Crystal  Symmetry  Case  Theory  Averaged surface energy E<sub>surf</sub> [J m⁻²]  Mean direction-averaged surface stress (tensile positive) [N/m]
Y<sub>3</sub>Co<sub>2</sub>Ge<sub>4</sub> (yttrium cobalt germanide)  C2/m  (001) surface plane, terminated by half a plane of Ge over Y  DFT (r2SCAN)  1.23  1.5